the reaction CCHCHCHC(C)CHC* → CCHC(C)CHCHCC* + H* on Ru(0001) precovered with 3.9 CO per nm², 1.02 nm² cell | rev-vdW-DF2 (remark: this method missed its lab check on clean surfaces' barriers; the barrier may be too high, as the path starts above the reactants' lowest state) | activation energy (E_a) relative to the adsorbed reactant state: 1.59 eV | activation energy of the reverse reaction from the separately adsorbed products: 0.99 eV | ΔE_TS relative to the clean surface (gas-phase reference for both): 0.18 eV
MoO2Cl2(ads) → MoOCl2(ads) + O(ads) on Mo(110) at an O precoverage of 6.2 nm⁻², A = 1.12 nm² | rev-vdW-DF2 (remark: this method missed its lab check on clean surfaces' barriers; the layer rearranges into a higher form than its reference, and a lower one may exist; an adsorbed state may be short-lived; it may split as it lands) | activation energy (E_a) relative to the adsorbed reactant state: 0.64 eV